{"compound": "Hf2CoCu3Al2", "space_group": "P3m1", "system": "neutral Al-on-Cu antisite (next to 3 Al, 1 Co, 3 Cu and 4 Hf), 32-atom cell, from the pure elements", "method": "DFT-PBEsol", "E_f [eV]": -0.02}
{"compound": "Ba2Ca7Se3Te6", "space_group": "No. 8", "method": "DFT-HSE06", "theoretical band gap Eg [eV]": 2.32}
{"compound": "In2Ga4PAs5", "space_group": "No. 156", "method": "DFT-PBEsol", "elastic stiffness c33 [GPa]": 138.1, "elastic stiffness c44 [GPa]": 29.20, "Hill-averaged Poisson ratio": 0.267, "Vickers hardness HV from an empirical formula [GPa]": 5.336}
{"compound": "Hf2NbTe6", "system": "neutral vacant Te site (next to 3 Hf) in a sheet, 27-atom supercell", "method": "DFT-r2SCAN", "work function [eV]": 4.84}
{"compound": "NbW3Se7Te", "space_group": "No. 156", "system": "Bi substitutional on W (site 1 of 3), 1/9 substitution", "method": "vdW-DF-cx", "density of electronic states g(E) within roughly 0.4 eV on either side of the Fermi level [states/eV per atom]": 0.343}
{"compound": "SrCu", "space_group": "No. 62", "system": "neutral vacant Cu site (site 2 of 2), 32-atom supercell", "method": "DFT-r2SCAN", "density of electronic states g(E) within roughly 0.4 eV on either side of the Fermi level [states/eV per atom]": 0.555}
{"compound": "In4Al4P3As5", "space_group": "No. 8", "system": "neutral As antisite on the Al site (next to 1 As and 3 P), 32-atom supercell", "method": "r2SCAN0", "theoretical largest gap near EF [eV]": 1.395, "theoretical occupied-unoccupied gap [eV]": 1.395}
{"compound": "Ba2Sb3AsP2", "space_group": "No. 1", "method": "DFT-HSE06", "theoretical band gap Eg [eV]": 0.51}
{"compound": "Ti2Sn", "space_group": "No. 194", "system": "Fe substitutional on Sn, 1/12 substitution", "method": "r2SCAN+rVV10", "substitution energy [eV]": 1.52}
{"compound": "In2NP", "space_group": "No. 25", "system": "neutral native In interstitial, 24-atom supercell, referenced to the pure elements", "method": "DFT-HSE06", "remark": "doubtful: it includes the strain energy of another functional's geometry", "E_f [eV]": 3.69}
{"compound": "Ag4SnSb", "space_group": "No. 123", "method": "DFT (LDA)", "density of electronic states g(E) within roughly 0.2 eV on either side of the Fermi level [states/eV per atom]": 0.326}
{"compound": "SrLa2Cu6 (10-10) surface", "space_group": "No. 191", "system": "12.8 Å thick layer", "method": "HSEsol", "theoretical band gap Eg [eV]": 0.00}
{"compound": "BiInO3 (100) surface", "space_group": "No. 33", "system": "11.9 Å thick layer", "method": "DFT-HSE06", "IP [eV]": 6.78}
{"compound": "ZrTeS4", "space_group": "No. 12", "system": "two-dimensional structure, number of layers: 2", "method": "MS-B86bl", "electron affinity (EA) [eV]": 4.55}
{"compound": "WCrFeAl", "space_group": "No. 216", "system": "neutral Al antisite on the W site, 32-atom supercell", "method": "DFT-PBEsol", "mean radial displacement of the defect's first coordination shell (positive outward) [Å]": -0.004, "maximum displacement of a host atom from its unrelaxed position [Å]": 0.020}
{"compound": "InGa2Sb3", "space_group": "No. 5", "system": "Hg substitutional on In, 1/6 substitution", "method": "BEEF-vdW", "remark": "doubtful: it includes the strain energy of another functional's geometry", "substitution energy [eV]": 0.41}
{"compound": "reidite (ZrSiO4)", "space_group": "I41/a", "system": "La substituting for Zr, 1 in 4", "method": "LMBJ", "net spin magnetic moment per cell [Bohr magnetons]": 1, "largest atomic spin magnetic moment [Bohr magnetons]": 0.394}
{"compound": "CaRhBi (001) surface", "space_group": "No. 62", "system": "15.9 Å thick layer", "method": "DFT-PBEsol", "remark": "doubtful: this method may have relaxed the cell to another structure than the given one", "surface energy γ [J m⁻²]": 1.07}
{"compound": "Hf3Au5 (110) surface", "space_group": "No. 123", "system": "9.9 Å thick layer", "method": "DFT-r2SCAN", "surface energy γ [J m⁻²]": 1.31}
{"compound": "W5S7Se3", "system": "Te substituting for S (site 3 of 7) in a sheet, 1 in 14", "method": "TASK", "remark": "doubtful", "electron affinity (EA) [eV]": 3.43}
{"compound": "alpha′-Ag3In", "space_group": "No. 221", "system": "Ta substitutional on Ag, 1/24 substitution", "method": "DFT-r2SCAN", "remark": "doubtful", "substitution energy [eV]": 1.45}
{"compound": "YCuSi", "space_group": "No. 194", "method": "DFT-PBEsol", "ΔEf [eV per atom]": -0.73}
{"compound": "Pd2NiAu", "space_group": "No. 166", "method": "HISS", "remark": "doubtful: the cells may be in different spin or electronic states, so their differences needn't come from the stated change", "density of electronic states g(E) within roughly 0.2 eV on either side of the Fermi level [states/eV per atom]": 0.245, "spin polarization near EF [%]": -15.96, "largest atomic spin magnetic moment [Bohr magnetons]": 1.462}
{"compound": "CuO2Br (11-20) surface", "space_group": "No. 166", "system": "6.3 Å thick layer", "method": "DFT-PBEsol", "work function [eV]": 5.74}